Computed values

formula	symmetry	case	functional	remark	result
Si (silicon)	-	complex of a N interstitial defect and a substitutional Sb atom, lowest-energy configuration for each charge state	HSE06	-	formation energy relative to the unstrained crystal at -1.5% hydrostatic volume strain, defect charge 0 174 meV; formation energy relative to the unstrained crystal at +1.5% hydrostatic volume strain, defect charge 0 -171 meV; change in defect formation energy at -2% biaxial strain in the (001) plane, most favorable orientation, charge state 0 175 meV; change in defect formation energy at +2% biaxial strain in the (001) plane, most favorable orientation, charge state 0 -351 meV; E_form(ε = -1%) − E_form(ε = 0), uniaxial σ ∥ [110], q = 0, lowest-energy orientation 15 meV; E_form(ε = +1%) − E_form(ε = 0), uniaxial σ ∥ [110], q = 0, lowest-energy orientation -123 meV
adsorbed Mg cluster of size n = 6 on Ir(111)	-	most favorable adsorption geometry found, cluster unreacted with the surface	RPBE	the same calculation in r2SCAN+rVV10 missed its lab check	cluster binding energy per atom vs. separated adatoms on the surface (positive = bound) -0.09 eV; reaction energy for cluster(N) → cluster(N−1) + isolated adatom, all adsorbed -0.13 eV; energy per atom above the bulk-metal reference -0.76 eV; binding energy per atom relative to free atoms (positive = bound) 2.10 eV; fragmentation energy, N → 4 + 2 atoms, both fragments adsorbed -0.08 eV; fragmentation energy, N → 3 + 3 atoms, both fragments adsorbed -0.31 eV
otherwise clean AlAs(110)	-	reaction AsH2* → AsH* + H* (decomposition of an adsorbed fragment; the group's H moves to a surface As atom that is three or more bonds from its site) at two bonded surface atoms (Al-AsH2 and As-H), 1.36 nm² cell	r2SCAN+rVV10	-	qB(reacting H, TS) -0.01 e
GaSb (F-43m) at a substitutional Ge doping level of 5.5×10²⁰ cm⁻³ (Sb-site dopant fraction x = 3.12%)	-	ordered neutral dopants, r2SCAN+rVV10 lattice parameters of the pristine host, spin-orbit coupling neglected	r2SCAN	not checked against measurements	doping-induced valence band edge shift (aligned at the host cores) 0.055 eV; unfolded spectral weight of the valence band maximum 99 %; Ge contribution to the valence band maximum 2.1 %; doping-induced conduction band edge shift (aligned at the host cores) 0.022 eV; unfolded spectral weight of the conduction band minimum 100 %; Ge share of the CB edge 1.8 %
adsorbate-free Ni(111) surface	-	ordered monolayer of the sulfonic acid C6H6O3S (R-SO3H → RSO3* + ½ H2, R = phenyl), 3.21 molecules per square nanometre, with 1 in the computational cell	rev-vdW-DF2	this kind of calculation missed its lab check; such changes were mostly too negative	coating-induced work function change -0.68 eV
zinc-blende GaAs	F-43m	Ga on As's site next to a vacancy of As, charge +2, spin 1/2, about Cs symmetry, nucleus: Ga with 1 Ga at 2.45 Å and 3 As at 2.47 to 2.50 Å, 2.45 Å from the atom with the most spin	PBEsol on HSE06 geometries	probably depends on the cell's size	Voronoi atomic spin population ρ 0.005 electrons
scission of surface-bound SiH(CH3)3 into surface-bound SiH(CH3)2 and CH3 on Mo(110) predosed with Br to 5.3 atoms/nm²	-	surface cell area 1.12 nm²	rev-vdW-DF2	this method missed its lab check on clean surfaces' barriers; the layer rearranges into a higher form than its reference, and a lower one may exist; any barrier to entering the layer is left out; only an estimate, as no saddle converged	transition-state energy referenced to the vapour-phase reactant 0.20 eV
2H-MoTe2:P (P63/mmc, [P] = 2.6×10²⁰ cm⁻³, 1% of Te sites)	-	bulk layered, fixed cell of the undoped crystal (r2SCAN+rVV10), periodic neutral dopants, 3m site	r2SCAN+rVV10	not checked against measurements	average first-shell distance around phosphorus 2.394 Å; magnitude of the P off-centring from the lattice site 0.46 Å; supercell magnetic moment per dopant atom 0.98 μ_B; average nearest-neighbor distance of the replaced atom in the undoped crystal 2.722 Å
Si–Si oxidation reaction between the ClO⁻ anion and the SiH(SiH3)(OH)–SiH3 molecular cluster model of silicon in water	-	extra explicit H2O: 3, etchant: 1 mol/L, mechanism: one-step oxidation	ωB97M-V/C-PCM//B3LYP-D4	this method missed its lab check	reactant-complex free energy at 25 °C, referenced to the free reactants 13.5 kJ mol⁻¹; Gibbs energy of the transition state relative to the separated reactants (2 Si-O bonds form, Si-Si breaks and O-Cl breaks, 25 °C) 35.8 kJ/mol; ΔG(separated reactants → product complex) at 25 °C -499.2 kJ mol⁻¹
free-standing (110) slab of nonpolar orthorhombic (Pbcn) Hf0.5Zr0.5O2 with 4 cation layers	-	hkl relative to a 5.0 Å × 5.7 Å × 5.2 Å cell, alternating Hf and Zr cation planes, each surface covered with 3 H2O per 39 Å² cell	r2SCAN on r2SCAN+rVV10 geometries	not checked against measurements; it may have no barrier to the lower form; some molecules are loosely bound and turn easily; sensitive to the arrangement of H; only metastable	size of the vacuum-level shift from one face to the other 0.56 eV
NbSi2 (niobium disilicide)	P6222, hexagonal	O interstitial defect, in 1 bar H2O + 1 bar H2, provided no compound precipitates	r2SCAN	not checked against measurements	log10 of the oxygen solubility (atoms per host atom) at 100 °C -28.0; log10 of the oxygen solubility (atoms per host atom) at 400 °C -16.5; log10 of the oxygen solubility (atoms per host atom) at 800 °C -11.0
diffusion of the pair of substitutional P and a vacancy on Si sites in bulk MnP-type NiSi	-	-	r2SCAN	not checked against measurements	activation energy for migration 1.48 eV
amorphous In-Ga-Zn oxide (In:Ga:Zn = 1:4:1)	-	O atom (bonded to 2 In and 1 Ga; 2.92 Å from the defect) at an O vacancy holding one H (charge +1; as H on metal; the missing O was bonded to 1 In and 2 Ga; nearest metals Ga at 2.0 Å, In at 2.1 Å, Ga at 2.2 Å, Ga at 3.1 Å and In at 3.6 Å)	r2SCAN	such values missed their lab check; a learned potential made the glass	¹⁷O QCC (C_Q) 4.63 MHz; asymmetry ηQ of the quadrupole coupling tensor 0.24
protolysis of Co(acac)2 by HI in the gas phase, giving Co(acac)I and Hacac	-	Hacac: acetylacetone (enol), acac: acetylacetonate	transition-state theory with Eckart tunneling on r2SCAN-D4//ωB97X-D3(BJ)	the same calculation in ωB97M-V missed its lab check on rates; overstated, as the saddle lies below the reactants	log10(k∞/cm³ molecule⁻¹ s⁻¹) at 100 °C -11.8; log10(k∞/cm³ molecule⁻¹ s⁻¹) at 200 °C -12.1; log10(k∞/cm³ molecule⁻¹ s⁻¹) at 300 °C -12.3; log10(k∞/cm³ molecule⁻¹ s⁻¹) at 400 °C -12.4
monoclinic hafnium oxide	P21/c, monoclinic	complex of substitutional W on the Hf site and substitutional Sc on the Hf site, charge 0, spin 1/2, about C1 symmetry, nucleus: O with 1 W at 1.90 Å, 1 Hf at 2.10 Å and 1 Sc at 2.26 Å, 1.9 Å from the atom with the most spin	DD-PBE0 on HSE06 geometries	-	isotropic part of the ¹⁷O hyperfine tensor 0.50 MHz; ¹⁷O dipolar hyperfine coupling T (A∥ = a_iso + 2T) -6.29 MHz; ¹⁷O quadrupole coupling constant -2.69 MHz; Voronoi atomic spin population ρ 0.036 electrons
α-Ga2O3 (R-3c) with Ti at 3.12% of the Ga positions and a dopant density of 1.3 × 10²¹ /cm³	-	neutral-dopant supercell, cell held at the pristine r2SCAN lattice, point symmetry 1 at the site, spin-orbit coupling omitted	LAK on r2SCAN geometries	the same calculation in HSE06 missed its lab check; another form is close in energy, and other methods may prefer it; other states lie between the host-like edges	calculated doping-induced change in the separation of the host-like conduction and valence band edges 0.120 eV
excess fluorine atom in a-Ru72B28	-	averaged over cells, excluding ZPE	PBEsol on rescaled r2SCAN geometries	not checked against measurements; a most stable site has a host atom moved to another place, and a lower one may have been missed; a site's energy may be too low, if the glass itself settled; a learned potential made the glass	energy change per atom on dissolving from F2 gas into the most stable site -0.38 eV
CH3CH2OH on the Ru(0001) surface at a p-cymene precoverage of 0.6 molecules nm⁻²	-	1.59 nm² cell, cymene: p-cymene	rev-vdW-DF2	this method missed its lab check on clean surfaces; the clean surface's cell may differ in width	weakening of adsorption relative to the clean surface (positive if weaker) 0.09 eV
Co atom inserted into amorphous MgSiO3	-	q = +3, EF = Eg/2 above the VBM, average of the lowest-energy sites of all cells	r2SCAN	not checked against measurements; a learned potential made the glass	dissolution energy relative to bulk Co 3.97 eV; dissolution energy with respect to a free Co atom -0.65 eV
Co (cobalt)	P63/mmc, hexagonal	[-12-10] step (for a miscut toward (0001)) on the (10-11) surface, one-layer step derived from non-reconstructed vicinal (20-23), 10.0 Å terraces capped by a narrowly spaced plane pair, energetically preferred edge termination at the PBEsol level, its lowest-coordination site being Co with 7 nearest neighbors	r2SCAN+rVV10 on rescaled PBEsol geometries	such dipoles came out smaller than the few measured ones	step dipole moment per repeat unit (positive when it reduces the work function) 0.092 D
the aqueous cleavage of the Si-H bond of SiH(CH3)2-H (a cluster model of hydrogen-rich SiC or SiCO) by F⁻	-	3 further explicit waters, etchant at 1 mol/L, associative path	ωB97M-V/C-PCM//B3LYP-D4	this method missed its lab check	reactant-complex free energy at 25 °C, referenced to the free reactants 41.7 kJ mol⁻¹; relative Gibbs energy of TS1 (Si-F formation, 25 °C, separated reactants taken as zero) 82.3 kJ mol⁻¹; ΔG(separated reactants → Int2) at 25 °C, with the bond cleaved and a new substituent on the central atom 87.3 kJ mol⁻¹; free energy of the H-transfer transition state TS3 relative to the isolated reactants at 25 °C 96.8 kJ mol⁻¹; ΔG(separated reactants → product complex) at 25 °C -17.4 kJ mol⁻¹
Nb4N3	I4/mmm, tetragonal	Os solute, chemical potentials bounded by the elemental phases or spontaneous vacancy formation, competing compounds not considered	r2SCAN	this method missed its lab check	equilibrium activation energy Q for diffusion via Nb vacancies in the Nb-rich limit, measured from its lowest-energy site 4.68 eV; activation energy for Nb-vacancy-mediated diffusion at equilibrium under N-rich conditions, referenced to the most stable site 3.06 eV
slab of Pca2_1 Hf0.5Zr0.5O2(001) in contact on both sides with the Si face of short-circuited CoSi2(001) electrodes	-	8 cation planes thick, ordered alloy, fluorite-type CoSi2 strained to fit the film, abrupt single-domain model, polarization counted from cubic fluorite, with 1/2 F added for each outermost cation at its top interface	PBEsol on r2SCAN+rVV10 geometries	not checked against measurements; the electrode is strained by up to 5.1%; an electrode reconstructed; such voltages were far off in lab checks, mostly with the wrong sign	built-in voltage (ΦBn,top − ΦBn,bottom)/q at D = 0 -0.02 V
post-reaction complex of the ligand exchange MoBr4 + SiH2I2 → MoBr3I + SiH2BrI in the gas phase	-	triplet multiplicity	PBE0-D3(BJ)//ωB97X-D3(BJ)	not checked against measurements	relative enthalpy ΔH at 298 K (isolated reactants taken as zero) -23.3 kJ mol⁻¹
CHF3 adsorbed on bare In0.5Ga0.5As(110)	-	coverage 0.69 per nm², intact	r2SCAN+rVV10	the alloy is an ordered stand-in	min. d(F–In), adsorbate F to surface In 2.69 Å; largest adsorption-induced change in C-F bond length 0.032 Å; largest adsorption-induced change in C-H bond length 0.000 Å
GaN (gallium nitride)	-	complex of the N vacancy and substitutional In on the Ga site, charge 0, spin 1/2, about Cs symmetry, nucleus: N with 4 Ga at 1.93 to 1.96 Å, 3.85 Å from the atom with the most spin, mean of 2 alike	HSE06	-	a_iso(¹⁴N) 12.1 MHz; ¹⁴N dipolar HFCC A_dip (A∥ = A_iso + 2A_dip) 0.95 MHz; ¹⁴N nuclear quadrupole coupling constant 0.41 MHz; asymmetry of the EFG tensor 0.59; Voronoi atomic spin population ρ 0.022 electrons; atomic s spin population ρs (PAW sphere) 0.004 electrons
AlN (aluminum nitride)	-	complex of substitutional Sc on the Al site and substitutional C on the N site, charge 0, spin 1/2, about C3v symmetry, nucleus: Sc with 3 N at 2.04 to 2.05 Å and 1 C at 2.12 Å, part of the defect, 2.12 Å from the atom with the most spin	PBEsol on HSE06 geometries	not checked against measurements	CQ(⁴⁵Sc) -26.4 MHz
Si3N4 capped with SiO2	-	Si atom (bonded to 3 N at 1.74 to 1.77 Å and 1 Se at 2.19 Å; bonded to the added Se; 6.0 Å into the amorphous Si3N4 from the other interface) at an N dangling bond (backed by two Si) with Se in place of the N (charge 0; 5.6 Å into the amorphous Si3N4 from the interface) in a stack	r2SCAN ΔSCF on HSE06 geometries	atoms' shifts narrowly missed their lab check; one small model of the interface; the frozen core made Si's shifts 12% too large in test molecules	Si 2p core-electron binding energy shift (ΔCEBE), zeroed at the interior average of the amorphous Si3N4 film without the defect 0.12 eV
the reaction CH3CH(CH3)OH* → CH3CH(CH2)OH* + H* on Rh(111) precovered with 1.3 hfac per nm²	-	1.57 nm² cell, hfac: hexafluoroacetylacetonate	harmonic transition-state theory on RPBE//rev-vdW-DF2	any barrier to entering the layer is left out; may be too fast, as any rise to the separated fragments isn't counted	log10 of the reactive sticking coefficient at 300 °C, neglecting site blocking by the layer -9.6
rutile TiO2	P42/mnm	Mn on Ti's site, charge +1, spin 2, about C1 symmetry, nucleus: Ti with 6 O at 1.81 to 2.19 Å, 3.82 Å from the atom with the most spin, mean of 2 alike	PBEsol on HSE06 geometries	a lower, rearranged state exists	Voronoi atomic spin population ρ -0.010 electrons
gas-phase ligand exchange PtH(MeCp)(CH3)2 + AlH3 → PtH2(MeCp)(CH3) + AlH2(CH3)	-	-	r2SCAN-D4//ωB97X-D3(BJ)	not checked against measurements	TS enthalpy at 298 K relative to separated reactants (singlet pathway, step 1 of 2) 14.0 kJ mol⁻¹
reaction Ta(NH3)Cp(CO)3* → TaCp(CO)3* + NH3* on N-terminated ε-TaN(10-11)	-	-	RPBE//rev-vdW-DF2	the top lies below the separated reactants or products	activation barrier relative to the adsorbed reactant -0.20 eV